undercoordinated Si site (three C neighbors, one dangling bond) to which O has been added near the boundary between SiO2 and the polar planes of 4H-SiC (model 3), 0.7 Å deep in 4H-SiC, interface 1, Si-face (0001) 4H-SiC/SiO2 by HSE (remark: one site in one model) → net spin moment (charge state -1) 0.00 μB, length of the O atom's shortest bond, to Si (charge state -1) 1.547 Å, intrinsic atomic orbital (IAO) charge of the O atom (charge state -1) -1.01 e
missing oxygen atom near the interface of o-HfO2(100) on a-SiO2, 3.0 Å from interface 1 on the orthorhombic HfO2 side, site coordinated by 4 Hf by HSE (remark: one site in one model) → net spin moment (charge state -1) 1 μB, shortest distance across the vacancy, Hf-Hf (charge state -1) 3.35 Å, largest Hirshfeld spin of one atom, on Hf (charge state -1) 0.26 μB